Computed values

r2SCAN+SOC gives Sn substituting for Ga in Sc4Rh2PtGa (R-3m) (1 in 4) (remark: doubtful: it includes the strain energy of another functional's geometry) a ΔE_sub of 0.39 eV.
PET-OMat-S (machine-learned potential) gives a Bi-on-Sn substitution (Bi_Sn) in SrAg₂SnS₃Se (P1) (1 in 4) a ΔE_sub of 1.20 eV.
r2SCAN+D3(BJ)-ATM predicts that As substituting for Si in CeMo2CSi2 (P4/mmm) (1 in 8) has a ΔE_sub of 0.01 eV.
HSE06 hybrid DFT predicts that a Ti-on-Sn substitution (Ti_Sn) in CuSbSnS₄ (Imma) (1 in 4) has a ΔE_sub of -3.27 eV.
r2SCAN+SOC gives a Pb-on-Ag substitution (Pb_Ag) in AgNO₃ (P2₁2₁2) (1 in 8) a ΔE_sub of 0.00 eV.
DFT-LDA gives a Br-on-Se substitution (Br_Se) (site 4 of 4) in Zr₃S₂Se₄ (P3m1) (1 in 16) (remark: doubtful: it includes the strain energy of another functional's geometry) a ΔE_sub of -0.72 eV.
HSE06 hybrid DFT gives a Ga-on-Zn substitution (Ga_Zn) in BeZnS₂ (I4̄2d) (1 in 8) (remark: doubtful: it includes the strain energy of another functional's geometry) a ΔE_sub of 2.12 eV.
MS0 predicts that a K-on-Ca substitution (K_Ca) in K2NiF4-type Ca₂SiO₄ (I4/mmm) (1 in 10) (remark: doubtful: it includes the strain energy of another functional's geometry) has a ΔE_sub of 5.34 eV.
GGA-PBEsol predicts that a Sb-on-In substitution (Sb_In) in D019 Ni₃In (1 in 6) has a ΔE_sub of -0.61 eV.
rev-vdW-DF2 predicts that Y substituting for Sc in Sc2Ir6B (Fm-3m) (1 in 8) (remark: doubtful: it includes the strain energy of another functional's geometry) has a ΔE_sub of 0.57 eV.
PET-OMat-S (machine-learned potential) predicts that Sb substituting for Pb (site 5 of 5) in Pb5Sn2Se2Te5 (Cm) (1 in 15) has a ΔE_sub of 0.92 eV.
r2SCAN+D3(BJ) gives a Se-on-O substitution (Se_O) in ferroelectric LiNbO₃ (R3c) (1 in 24) a ΔE_sub of 5.42 eV.
r2SCAN meta-GGA predicts that an Ag-on-Bi substitution (Ag_Bi) in Zr₆RhBi₂ (P6̄2m) (1 in 6) has a ΔE_sub of 1.74 eV.
r2SCAN meta-GGA gives P substituting for Sb in YCd2SbO6 (R3) (1 in 4) a ΔE_sub of -0.30 eV.
GGA-PBEsol gives a substitutional Pb dopant (Pb_Al) in Al (I4/mmm) (1 in 36) a ΔE_sub of 1.34 eV.
PET-MAD-S 1.6 (machine-learned potential) predicts that a Bi-on-Sb substitution (Bi_Sb) in SbAsS₃ (Pnma) (1 in 8) (remark: doubtful: it includes the strain energy of another functional's geometry) has a ΔE_sub of -0.32 eV.